Calculated properties

Calculations on the bimolecular oxidative-addition reaction between CoCl2(g) and CH3OH(g) producing CoH(CH3O)Cl2(g) with ωB97M-V//ωB97X-D3(BJ) (remark: this method missed its lab check on transition metals' reaction enthalpies; a species has a lower, rearranged form; a species is a high-lying doublet, not what would really form) yield a reaction enthalpy at 298 K of 241.8 kJ/mol, a Gibbs energy of reaction at 100 °C and 1 bar of 294.7 kJ/mol, a Gibbs energy of reaction at 200 °C and 1 bar of 308.9 kJ/mol, a Gibbs energy of reaction at 300 °C and 1 bar of 323.0 kJ/mol and a Gibbs energy of reaction at 400 °C and 1 bar of 336.9 kJ/mol.
With PBE0-D3(BJ)//ωB97X-D3(BJ), we obtain for the gas-phase protolysis RhCl2F + HF → RhClF2 + HCl (remark: the same calculation in ωB97M-V missed its lab check on transition metals' reaction enthalpies) a reaction enthalpy at 298 K of 56.4 kJ/mol.
With PBE0-D3(BJ)//ωB97X-D3(BJ), we obtain for the gas-phase ligand exchange AlH(CH3)2 + Al(N(CH3)2)3 → Al(N(CH3)2)(CH3)2 + AlH(N(CH3)2)2 (remark: not checked against measurements) a reaction enthalpy at 298 K of -21.0 kJ/mol.
With ωB97M-V//ωB97X-D3(BJ), we obtain for the abstraction reaction Si(OCH3)4 + Br → Si(OCH2)(OCH3)3 + HBr in the gas phase a reaction enthalpy at 298 K of 45.9 kJ/mol, a Gibbs energy of reaction at 100 °C and 1 bar of 31.0 kJ/mol, a Gibbs energy of reaction at 200 °C and 1 bar of 26.4 kJ/mol, a Gibbs energy of reaction at 300 °C and 1 bar of 21.5 kJ/mol and a Gibbs energy of reaction at 400 °C and 1 bar of 16.6 kJ/mol.
With r2SCAN-D4//ωB97X-D3(BJ), we obtain for the gas-phase protolysis SiF4 + HBr → SiBrF3 + HF a reaction enthalpy at 298 K of 67.5 kJ/mol.
Calculations on the gas-phase ligand exchange NbBr5 + BCl3 → NbBr4Cl + BBrCl2 with r2SCAN-D4//ωB97X-D3(BJ) (remark: not checked against measurements) yield a reaction enthalpy at 298 K of 10.5 kJ/mol.
With ωB97M-V//ωB97X-D3(BJ), we obtain for the exchange reaction ZrCl4(g) + BBr3(g) → ZrBrCl3(g) + BBr2Cl(g) (remark: not checked against measurements) a reaction enthalpy at 298 K of -10.3 kJ/mol, a Gibbs energy of reaction at 100 °C and 1 bar of -17.0 kJ/mol, a Gibbs energy of reaction at 200 °C and 1 bar of -18.7 kJ/mol, a Gibbs energy of reaction at 300 °C and 1 bar of -20.3 kJ/mol and a Gibbs energy of reaction at 400 °C and 1 bar of -21.9 kJ/mol.
Calculations on the gas-phase reaction Ta(CH3)3Cl2 + HCl → Ta(CH3)2Cl3 + CH4 with PW6B95-D3(BJ)//ωB97X-D3(BJ) (remark: the same calculation in ωB97M-V missed its lab check on transition metals' reaction enthalpies) yield a reaction enthalpy at 298 K of -160.9 kJ/mol.
Calculations on the gas-phase ligand exchange MoO2I2 + SiCl4 → MoO2ClI + SiCl3I with CCSD(T)//ωB97X-D3(BJ) (remark: not checked against measurements) yield a reaction enthalpy at 298 K of 26.1 kJ/mol.
With PBE0-D3(BJ)//ωB97X-D3(BJ), we obtain for the bimolecular oxidative-addition reaction between IrCl(CO)3(g) and SiH2Cl2(g) producing IrH(SiHCl2)Cl(CO)3(g) (remark: the same calculation in ωB97M-V missed its lab check on transition metals' reaction enthalpies) a reaction enthalpy at 298 K of -74.3 kJ/mol.
Calculations on the gas-phase ligand exchange SiHCl3 + SiF4 → SiHCl2F + SiClF3 with r2SCAN-D4//ωB97X-D3(BJ) (remark: not checked against measurements) yield a reaction enthalpy at 298 K of 4.0 kJ/mol.
Calculations on the exchange reaction InF3(g) + SiCl4(g) → InClF2(g) + SiCl3F(g) with PW6B95-D3(BJ)//ωB97X-D3(BJ) (remark: not checked against measurements) yield a reaction enthalpy at 298 K of -113.1 kJ/mol.
Calculations on the gas-phase protolysis ZrF3I + HI → ZrF2I2 + HF with CCSD(T)//ωB97X-D3(BJ) (remark: the same calculation in ωB97M-V missed its lab check on transition metals' reaction enthalpies) yield a reaction enthalpy at 298 K of 31.1 kJ/mol.
With PBE0-D3(BJ)//ωB97X-D3(BJ), we obtain for the gas-phase insertion SnCl2 + SiHCl → Sn(SiHCl2)Cl a reaction enthalpy at 298 K of -168.6 kJ/mol.
With PW6B95-D3(BJ)//ωB97X-D3(BJ), we obtain for the gas-phase oxidative addition Rh(hfac)(CO) + CH4 → RhH(hfac)(CH3)(CO) (hfac: hexafluoroacetylacetonate) (remark: the same calculation in ωB97M-V missed its lab check on transition metals' reaction enthalpies; a species has a lower, rearranged form) a reaction enthalpy at 298 K of -25.5 kJ/mol.
With ωB97M-V//ωB97X-D3(BJ), we obtain for the gas-phase oxidative addition Ir(C2H4)(acac) + CH3OH → IrH(C2H4)(CH3O)(acac) (acac: acetylacetonate) (remark: this method missed its lab check on transition metals' reaction enthalpies) a reaction enthalpy at 298 K of -115.7 kJ/mol, a Gibbs energy of reaction at 100 °C and 1 bar of -50.8 kJ/mol, a Gibbs energy of reaction at 200 °C and 1 bar of -33.2 kJ/mol, a Gibbs energy of reaction at 300 °C and 1 bar of -15.8 kJ/mol and a Gibbs energy of reaction at 400 °C and 1 bar of 1.4 kJ/mol.
With r2SCAN-D4//ωB97X-D3(BJ), we obtain for the gas-phase oxidative addition Rh(EtCp) + CH4 → RhH(EtCp)(CH3) (remark: the same calculation in ωB97M-V missed its lab check on transition metals' reaction enthalpies) a reaction enthalpy at 298 K of -100.8 kJ/mol.
Calculations on the exchange reaction NbI5(g) + SiH(CH3)3(g) → NbHI4(g) + SiI(CH3)3(g) with PBE0-D3(BJ)//ωB97X-D3(BJ) (remark: not checked against measurements) yield a reaction enthalpy at 298 K of -17.8 kJ/mol.
With CCSD(T)//ωB97X-D3(BJ), we obtain for the bimolecular oxidative-addition reaction between Pt(CH3)2(CO)2(g) and HI(g) producing PtH(CH3)2I(CO)2(g) (remark: the same calculation in ωB97M-V missed its lab check on transition metals' reaction enthalpies; the path may end in a higher isomer of the product) a reaction enthalpy at 298 K of -30.3 kJ/mol.
Calculations on the gas-phase reaction of the precursor Rh(hfac)(CO)2 with the co-reactant CH3CH2I, giving Rh(C2H5)(hfac)I(CO)2 by oxidative addition (hfac: hexafluoroacetylacetonate) with ωB97M-V//ωB97X-D3(BJ) (remark: this method missed its lab check on transition metals' reaction enthalpies) yield a reaction enthalpy at 298 K of -9.1 kJ/mol, a Gibbs energy of reaction at 100 °C and 1 bar of 59.7 kJ/mol, a Gibbs energy of reaction at 200 °C and 1 bar of 79.0 kJ/mol, a Gibbs energy of reaction at 300 °C and 1 bar of 98.1 kJ/mol and a Gibbs energy of reaction at 400 °C and 1 bar of 117.1 kJ/mol.
With ωB97M-V//ωB97X-D3(BJ), we obtain for the gas-phase protolysis Al(CH3)2Cl + CH3CH(CH3)OH → Al(CH3CH(CH3)O)(CH3)Cl + CH4 a reaction enthalpy at 298 K of -140.1 kJ/mol, a Gibbs energy of reaction at 100 °C and 1 bar of -121.3 kJ/mol, a Gibbs energy of reaction at 200 °C and 1 bar of -115.6 kJ/mol, a Gibbs energy of reaction at 300 °C and 1 bar of -109.7 kJ/mol and a Gibbs energy of reaction at 400 °C and 1 bar of -103.6 kJ/mol.
Calculations on the gas-phase protolysis IrCl3 + H2O2 → Ir(OOH)Cl2 + HCl with ωB97M-V//ωB97X-D3(BJ) (remark: this method missed its lab check on transition metals' reaction enthalpies; a ground state's spin is unsure; strong spin-orbit coupling is left out) yield a reaction enthalpy at 298 K of 5.4 kJ/mol, a Gibbs energy of reaction at 100 °C and 1 bar of 13.4 kJ/mol, a Gibbs energy of reaction at 200 °C and 1 bar of 15.2 kJ/mol, a Gibbs energy of reaction at 300 °C and 1 bar of 16.9 kJ/mol and a Gibbs energy of reaction at 400 °C and 1 bar of 18.3 kJ/mol.
With r2SCAN-D4//ωB97X-D3(BJ), we obtain for the exchange reaction GaH2(C2H5)(g) + BH3(g) → GaH3(g) + BH2CH2CH3(g) (remark: not checked against measurements) a reaction enthalpy at 298 K of -31.5 kJ/mol.
Calculations on the gas-phase addition Mo((CH3)3CN)2Cl2 + HCl → Mo((CH3)3CNH)((CH3)3CN)Cl3 with ωB97M-V//ωB97X-D3(BJ) (remark: not checked against measurements) yield a reaction enthalpy at 298 K of -67.4 kJ/mol, a Gibbs energy of reaction at 100 °C and 1 bar of -10.0 kJ/mol, a Gibbs energy of reaction at 200 °C and 1 bar of 5.3 kJ/mol, a Gibbs energy of reaction at 300 °C and 1 bar of 20.5 kJ/mol and a Gibbs energy of reaction at 400 °C and 1 bar of 35.6 kJ/mol.